Simulation summary

ordered Cd0.5Zn0.5O (space group C2/m) | M06-SX | calculated Eg 1.7 eV
SnCsS3, (110) slab, approx. thickness 7 Å, Se instead of the outermost S | HISS | calculated Eg 3.4 eV